Simulation summary

r2SCAN meta-GGA run on GaAs (F-43m) with Hf replacing 1.56% of the Ga atoms (3.4×10²⁰ cm⁻³), regularly spaced neutral dopants, constrained to the pristine r2SCAN cell, no SO coupling (remark: not checked against measurements; dopant states pin the Fermi level, so the carrier count is an estimate) finished: mean energy of the majority-spin Hf d level in the conduction band (above the valence band edge) = 1.36 eV, bottom of the majority-spin Hf d level in the conduction band (above the valence band edge) = 1.22 eV, top of the majority-spin Hf d level in the conduction band (above the valence band edge) = 1.47 eV, filling of the majority-spin Hf d level in the conduction band = 41 %, share on Hf of the majority-spin Hf d level in the conduction band = 60 %